Simulation summary

| Formula | Symmetry | Case | measured | Functional | Result |
|---|---|---|---|---|---|
| monoclinic In$_3$Ga$_6$Se$_8$ | Pm | non-spin-polarized | - | r2SCAN | volumetric mass density 4.63 g cm⁻³; energy of cohesion 3.17 eV atom⁻¹; total density of states (TDOS) at E$_F$ 0.268 per eV per atom |
| tetragonal K$_3$Cr(O$_2$)$_4$ (potassium tetraperoxochromate(V)) | I$\bar{4}$2m | - | density 2.89 g/cm³ (tetragonal) | r2SCAN+U | volumetric mass density 2.91 g cm⁻³; energy relative to competing phases 172 meV per atom |
| trigonal Bi$_2$Ga$_2$Te$_5$ | P$\bar{3}$m1 | - | - | rev-vdW-DF2 | volumetric mass density 7.17 g cm⁻³; energy relative to competing phases 90 meV per atom; total density of states (TDOS) at E$_F$ 0.39 per eV per atom |
| orthorhombic YVO$_3$ | Pnma | - | - | r2SCAN+U | volumetric mass density 5.53 g cm⁻³; energy relative to competing phases -48 meV per atom |
| trigonal ScGeO$_3$ | P$\bar{3}$1m | - | - | r2SCAN | volumetric mass density 3.93 g cm⁻³; energy relative to competing phases 90 meV per atom; energy of cohesion 5.97 eV atom⁻¹ |
| tetragonal TaBO$_4$ (tantalum borate) | I4$_1$/amd | - | density 7.86 g/cm³ (behierite) | r2SCAN+rVV10 | volumetric mass density 8.05 g cm⁻³; energy relative to competing phases -89 meV per atom; energy of cohesion 7.33 eV atom⁻¹ |
| defect chalcopyrite CdIn2Se4 | I-4 | - | density 5.54 g/cm³ (β) | r2SCAN+rVV10 | volumetric mass density 5.45 g cm⁻³; energy relative to competing phases -25 meV per atom; energy of cohesion 3.19 eV atom⁻¹ |
| hexagonal SmAgSi | P$\bar{6}$2m | - | - | r2SCAN | volumetric mass density 7.58 g cm⁻³; energy relative to competing phases -19 meV per atom; total density of states (TDOS) at E$_F$ 0.13 per eV per atom |
| monoclinic Hf$_2$Cr$_2$C$_3$ | C2/m | non-spin-polarized | - | r2SCAN | volumetric mass density 10.20 g cm⁻³; energy of cohesion 6.62 eV atom⁻¹; total density of states (TDOS) at E$_F$ 0.579 per eV per atom |
| orthorhombic Hg$_3$CdSe$_4$ | Pmn2$_1$ | - | - | r2SCAN+rVV10 | volumetric mass density 7.40 g cm⁻³; energy relative to competing phases 25 meV per atom; energy of cohesion 2.14 eV atom⁻¹ |
| trigonal ZrWMoO$_8$ (zirconium tungsten molybdate) | P3m1 | - | - | r2SCAN+D4 | volumetric mass density 4.67 g cm⁻³; energy relative to competing phases 40 meV per atom |
| monoclinic SrTbF$_5$ | P2$_1$/c | - | - | r2SCAN | volumetric mass density 5.76 g cm⁻³; energy relative to competing phases 76 meV per atom |
| Ca7Ag16BSe16 | Cm | - | - | r2SCANh | volumetric mass density 5.87 g cm⁻³; energy relative to competing phases 80 meV per atom |
| triclinic Ag$_{16}$Cu$_8$TcP$_7$Se$_{32}$ | P1 | - | - | r2SCAN | volumetric mass density 5.74 g cm⁻³; energy relative to competing phases 30 meV per atom; energy of cohesion 3.11 eV atom⁻¹ |
| Sc4C2Br5 | C2/m | - | - | r2SCAN+rVV10 | volumetric mass density 4.30 g cm⁻³; energy relative to competing phases 81 meV per atom; energy of cohesion 5.10 eV atom⁻¹; total density of states (TDOS) at E$_F$ 0.17 per eV per atom |
| HoIn | Pm-3m | - | - | PBEsol | volumetric mass density 9.32 g cm⁻³; energy relative to competing phases 8 meV per atom; total density of states (TDOS) at E$_F$ 0.51 per eV per atom |